{"compound": "amorphous Al2O3 surface with 7.2 OH groups per nm²", "system": "gain peak (mostly the bend of OH bonded to two Al; the higher in wavenumber of 2 such) in the infrared difference spectrum (after less before, reacting groups only, field normal to the surface, 20 cm-1 line width) of the step O-H* + HfCl4 → O-HfCl3* + HCl, A_cell = 1.1 nm²", "method": "r2SCAN+rVV10", "remark": "not checked against measurements; one small patch, and a learned potential made the glass; other bonds also changed, which the equation doesn't show; the product may have lower forms", "integrated absorption intensity A gained per cell, as for one IR line of equal height [km/mol]": 5.2}